Calculated properties

Formula	Case	Functional	Remark	Result
bare Mo(110) slab	reaction C2H5* + H2 → C2H6 + H* at a full inhibitor layer of iodoethane (bound by EtI → C2H5* + I*; 2.6 per nm²), 1.54 nm² cell, gas at 10 Pa	transition-state theory on rev-vdW-DF2//r²SCAN+rVV10	r2SCAN+rVV10 missed its lab check on layers' densities and losses; a lower path may exist; the loss may only thin the layer; the saddle may be that of another motion	log10 of net reaction events per site per second at 150 °C, disregarding competing reactions -3.6; log10 of net reaction events per site per second at 250 °C, disregarding competing reactions -2.3; log10 of net reaction events per site per second at 350 °C, disregarding competing reactions -1.4; log10 of net reaction events per site per second at 450 °C, disregarding competing reactions -0.8
OH-terminated α-cristobalite SiO2(101) (single silanols, 4.9 OH/nm²)	reaction Ru(tmm)(CO)3 → Ru(tmm)(CO)2* + CO (Ru(tmm)(CO)3 = tricarbonyl(trimethylenemethane)ruthenium) at a full inhibitor layer of (dimethylamino)trimethylsilane (bound by SiMe3(NMe2) + H* → SiC3H9* + C2H7N; 2.5 per nm²), less one molecule per cell,, 1.63 nm² cell, gas at 10 Pa	transition-state theory on HSE06-D3(BJ)//r²SCAN+rVV10	not checked against measurements; with estimated vibrations	log10(k/s⁻¹) from the adsorbed state at 250 °C -4.7
bare TiN(100)	reaction Ru(EtCp)2 → C14H17Ru* + H* (by C-H scission, on the surface's metal atoms; Ru(EtCp)2 = bis(ethylcyclopentadienyl)ruthenium) at a full inhibitor layer of butylsilane (bound by SiH3(nBu) → SiC4H11* + ½ H2; 5.6 per nm²), 1.78 nm² cell, gas at 10 Pa	transition-state theory on optB88-vdW//r²SCAN+rVV10	not checked against measurements; a structure isn't fully relaxed; from a constrained structure, not a true saddle; the inhibitors move aside, over an unknown barrier; with estimated vibrations	Arrhenius activation energy Ea with the adsorbed state as initial state, T = 250 °C 6.73 eV; log10(k/s⁻¹) from the adsorbed state at 250 °C -51.3; log10 of the reaction probability at 250 °C -64.6
(0001) surface of wurtzite CoO bearing 5.7 bridging OH groups per square nanometre, representing cobalt native oxide	reaction O-H* + Ru(tmm)(CO)3 → O-Ru(CO)3(tmm·H)* (Ru(tmm)(CO)3 = tricarbonyl(trimethylenemethane)ruthenium) at a full inhibitor layer of butanethiol (bound by BuSH + OH* → C4H9S* + H2O; 5.7 per nm²), less one molecule per cell,, 1.40 nm² cell, gas at 10 Pa	transition-state theory on rev-vdW-DF2//r²SCAN+rVV10	not checked against measurements; a higher saddle may lie on the way; from a constrained structure, not a true saddle; other bonds change too; this method nearly closes the oxide's gap; with estimated vibrations	log10 of net reaction events per site per second at 150 °C, disregarding competing reactions -36.0; log10 of net reaction events per site per second at 250 °C, disregarding competing reactions -29.3; log10 of net reaction events per site per second at 350 °C, disregarding competing reactions -25.1
non-crystalline HfO2 with 6.7 surface OH groups per square nanometer	(cyclopentadienyl)tris(dimethylamido)zirconium adsorbed on a full inhibitor layer of aniline (bound by aniline + OH* → C6H6N* + H2O; 4.2 per nm²), 1.19 nm² cell	transition-state theory on r²SCAN+rVV10	not checked against measurements; one patch of a glass that a learned potential made; with estimated vibrations	Arrhenius E_des for intact molecular desorption at 250 °C 0.63 eV; log10(ν_des / s⁻¹) for desorption of the intact molecule at 250 °C 19.0; log10(k_des/s⁻¹) for molecular desorption at 150 °C 11.5; log10(k_des/s⁻¹) for molecular desorption at 250 °C 12.9
amorphous MoO3, OH coverage 4.1 nm⁻² (native MoOx model)	reaction O-[C6H11]* + Hf(NMe2)4 → O-Hf(NMe2)3* + [C6H11]NMe2 (Hf(NMe2)4 = tetrakis(dimethylamido)hafnium) at a full inhibitor layer of 3-hexyne (bound by hexyne + H* → C6H11*; 2.7 per nm²), 1.46 nm² cell, gas at 10 Pa	transition-state theory on optB88-vdW//r²SCAN+rVV10	not checked against measurements; a higher saddle may lie on the way; a structure isn't fully relaxed; from a constrained structure, not a true saddle; its electronic state is in doubt; one patch of a glass that a learned potential made; other bonds change too; the true top may be higher; with estimated vibrations	log10 of net reaction events per site per second at 150 °C, disregarding competing reactions 4.1; log10 of net reaction events per site per second at 250 °C, disregarding competing reactions 4.1; log10 of net reaction events per site per second at 350 °C, disregarding competing reactions 4.0
amorphous Al2O3 bearing 7.2 fluorine atoms per square nanometer	reaction Hf(MeCp)2Me(OMe) → Hf(MeCp)2(OMe)* + Me* (Hf(MeCp)2Me(OMe) = methoxo(methyl)bis(methylcyclopentadienyl)hafnium), 2.22 nm² cell, gas at 10 Pa	transition-state theory on rev-vdW-DF2//r²SCAN+rVV10	this method missed its lab check on sticking probabilities; a lower path may exist; a structure isn't fully relaxed; one patch of a glass that a learned potential made; the slab has a lower form; with estimated vibrations	log10(k/s⁻¹) from the adsorbed state at 250 °C -2.5
bare W(110) slab	reaction [C5H15N2Si]* + Hf(NMe2)4 → NMe2* + [C5H15N2Si]Hf(NMe2)3* (Hf(NMe2)4 = tetrakis(dimethylamido)hafnium) at a full inhibitor layer of tris(dimethylamino)(methyl)silane (bound by SiMe(NMe2)3 → SiC5H15N2* + C2H6N*; 1.3 per nm²), 1.48 nm² cell	optB88-vdW//r²SCAN+rVV10	not checked against measurements; from a constrained structure, not a true saddle	ETS relative to the separated reactants 2.84 eV; activation energy Ea referenced to the adsorbed state 3.92 eV
bare Ta(110)	inhibitor layer of butanethiol (bound by BuSH → C4H9S* + ½ H2), 1.23 nm² cell, 0.8 molecules per nm²	r²SCAN+rVV10	-	mean d_S-Ta at the adsorbate-surface interface 2.58 Å; mean fragment charge (Bader) for the largest adsorbed piece of a molecule -0.82 e; μ_cell(inhibited) − μ_cell(uninhibited), positive for the positive end outward 0.56 e Å
bare Pt(111) slab	reaction MoCl5 → MoCl4* + Cl* at a full inhibitor layer of butanethiol (bound by BuSH → C4H9S* + ½ H2; 5.4 per nm²), less one molecule per cell,, 1.67 nm² cell, gas at 10 Pa	transition-state theory on rev-vdW-DF2//r²SCAN+rVV10	not checked against measurements; from a constrained structure, not a true saddle; the inhibitors move aside, over an unknown barrier; with estimated vibrations	Arrhenius activation energy Ea with the adsorbed state as initial state, T = 400 °C 0.77 eV; log10(k/s⁻¹) from the adsorbed state at 400 °C 7.4; log10 kr (reverse reaction, kr in s⁻¹) at 400 °C 6.3; log10 of the forward rate per site in s⁻¹ at 400 °C, ignoring the reverse reaction 2.1
bare Rh(111)	tetrakis(dimethylamido)hafnium adsorbed on a full inhibitor layer of aniline (bound by aniline → C6H6N* + ½ H2; 3.0 per nm²), 0.99 nm² cell	r²SCAN+rVV10	not checked against measurements; r2SCAN+rVV10's magnetism here may be an artefact	molecular E_ads, negative for exothermic adsorption -1.12 eV
Cu2O(100) (5.6 bridging OH/nm², a model of copper's native oxide) after O-H* + MoO2Br2 → O-MoO2Br* + HBr, with its product in place	H2 adsorbed, 1.43 nm² cell, gas at 10 Pa	transition-state theory on HSE06-D3(BJ)//r²SCAN+rVV10	not checked against measurements	log10 of the fractional coverage of physisorbed or chemisorbed intact molecules in equilibrium with the gas at 250 °C, not counting reactions -7.4